Formula, Symmetry, System, Functional, Remark, Result
Li₂YbYF₈, I-4, -, SevenNet-0 (machine-learned potential), -, VRH shear modulus G 24.95 GPa; E_Hill 67.62 GPa; second-order elastic constant C11 111.0 GPa; second-order elastic constant C12 59.93 GPa; second-order elastic constant C13 61.53 GPa; second-order elastic constant C33 111.3 GPa
UNi₂In, Fm-3m, +1.2% biaxial strain in the (001) plane, SevenNet-l3i5 (machine-learned potential), without LO-TO splitting, ω_max(Γ) 153 cm^-1
GeCu₂O₄, C2/c, -1.5% biaxial strain in the (110) plane, r2SCAN meta-GGA, -, net magnetization 0.00 μB/atom
Nb₅Ir₇, Pmm2, +2.4% uniaxial strain along [010], r2SCAN meta-GGA, -, a 2.807 Å; unit-cell edge length b 14.04 Å; c 4.802 Å; density ρ 15.88 g cm⁻³; mean distance to the closest neighbouring atom 2.744 Å; distance from iridium to the closest atom in its first coordination shell 2.726 Å